First-principles data

DFT (r2SCAN) run on orthorhombic CoZnZr3 in Cmcm, No. 63 finished: average volume per atom = 18.6 Å^3/atom
r2SCAN+U run on monoclinic Ga3O6V in C2/c, No. 15 finished: largest atomic magnetic moment = 1.50 μ_B, net magnetization = 0.00 T, E(lowest non-FM order) − E(FM) = -43 meV per magnetic atom
DFT (r2SCAN) run on hexagonal AlOs3Si2Zr3 in P-62m, No. 189 finished: density ρ = 10.58 g/cm3, formation energy with respect to competing phases = -4 meV/atom, atomisation energy per atom = 6.87 eV atom⁻¹, density of states at the Fermi energy = 0.29 per eV per atom
DFT (r2SCAN) run on orthorhombic FeN6Ta3 in Pcca, No. 54 finished: formation energy from the elements = -0.93 eV atom⁻¹
r2SCAN+rVV10 run on monoclinic Ag2SbZn in P2/m, No. 10 finished: formation energy from the elements = 0.00 eV atom⁻¹
DFT (r2SCAN) run on InCr2W2O3F9 in R32, (10-11) surface (remark: may be polar) finished: specific surface energy = 0.77 J/m^2
r2SCAN+rVV10 run on monoclinic FSe2Y in P2_1, No. 4 finished: net spin moment = 0.00 μB/atom
DFT (r2SCAN) run on tetragonal Fe4P2Zr in P4_2/mnm, No. 136 finished: density ρ = 6.96 g/cm3, formation energy with respect to competing phases = -7 meV/atom, atomisation energy per atom = 5.06 eV atom⁻¹, density of states at the Fermi energy = 0.54 per eV per atom